Compound	Space group	Case	Functional	Remark	Energy of formation [eV]
MgNiIn5	P4/mmm	neutral Ni vacancy, 28-atom cell, from the pure elements	LDA	doubtful: it includes the strain energy of another functional's geometry	0.33
Co2Al3Si	Fd-3m, cubic	point defect C_i⁰, 24-atom cell, from the pure elements	PBEsol	-	2.59
YSc2O4	Cmcm, orthorhombic	point defect Va_O⁰ (next to 4 Sc), 42-atom cell, from the pure elements	MACE-MPA-0 (machine-learned potential)	-	6.48
TiCoNi2Si2	P21/m	neutral Ti-on-Si antisite (7-fold site), 24-atom cell, from the pure elements	r2SCAN	-	1.18